Calculated properties

KRb3Sr4Bi3As (space group I4mm) / optPBE-vdW / energy of formation: -0.76 eV/atom
In₃Al₂GaSb₆ (space group C2/m, No. 12) / GGA-PBEsol / energy of formation: 0.01 eV/atom